When ZnZr2Sn (space group I4/mmm) is calculated with hybrid DFT (HSE06), the E_f is -0.4 eV per atom.

When NaLi2N9 (space group C2/m) is calculated with r2SCAN+D3(BJ), the E_f is -0.2 eV per atom.

When Zr2Sn (space group I4/mcm) is calculated with DFT (r2SCAN), the E_f is -0.5 eV per atom.

We ran hybrid DFT (HSE06) on Ta3Nb2 (space group I4/mmm) (remark: doubtful: it includes the strain energy of another functional's geometry) and found that its E_f is 0.0 eV per atom.

We ran hybrid DFT (HSE06) on Sn3MgO4 (space group Amm2) (remark: doubtful: it includes the strain energy of another functional's geometry) and found that its E_f is -1.5 eV per atom.

We ran rVV10 on MnPbSeTe (space group Pmn2_1) (remark: not the ground state) and found that its E_f is -0.3 eV per atom.

We ran PET-OMat-S (machine-learned potential) on HfPd6Cd (space group P4/mmm) and found that its E_f is -0.6 eV per atom.

When Al2Ga2TiO8 (space group C2/m) is calculated with DFT (r2SCAN), the E_f is -2.8 eV per atom.

We ran MS0 on SrGa2Te4 (space group Cccm) and found that its E_f is -0.8 eV per atom.

We ran DFT (r2SCAN) on Ga3AlSbAs3 (space group Pm) and found that its E_f is -0.4 eV per atom.

We ran DFT (r2SCAN) on YNbO4 (space group Cmcm) and found that its E_f is -3.3 eV per atom.

When InSbGeTe4 (space group R3m) is calculated with vdW-DF2, the E_f is -0.2 eV per atom.

When Al3Si (space group Pm-3m) is calculated with PET-OMAD-S (machine-learned potential), the E_f is 0.1 eV per atom.

We ran AM05 on Pt2Cu3 (space group C2/m) and found that its E_f is -0.1 eV per atom.

We ran DFT-PBEsol on Li3YSb2 (space group P-3m1) and found that its E_f is -0.9 eV per atom.

When kesterite Cu2CdGeSe4 is calculated with DFT (r2SCAN), the E_f is -0.4 eV per atom.